First-principles data

According to HISS+SOC, the (110) facet of tetragonal CaPt2Y (space group P4/mmm, no. 123) (4.9 Å film) has a calculated bandgap of 0.00 eV.